DFT results

With ωB97X-D3(BJ), we obtain for the product complex of the gas-phase ligand exchange Co(tmeda)Cl2 + AlI3 → Co(tmeda)ClI + AlClI2 (quartet; tmeda: tetramethylethylenediamine) a scissile Co–Cl bond distance of 2.51 Å, a Co-Cl MBO (bond broken on reaction) of 0.36, a scissile Al–I bond distance of 5.07 Å, an Al-I MBO (bond broken on reaction) of 0.00, a Co-I internuclear distance for the bond formed in going from reactants to products of 2.55 Å and a bond order (Mayer) of the Co–I bond formed on going from reactants to products of 0.96.